r²SCAN+rVV10 predicts that the clean Au(111) surface after uptake of 20.6 F atoms/nm² (lateral cell area of 0.87 nm²) (remark: a rebuilt layer, which a real surface needn't reach; from a provisional projection) has a mean F-Au ICOHP for added F bonded to 1 Au of -3.48 eV and a mean BO(F–Au) by ICOBI, added F bonded to 1 Au of 0.49.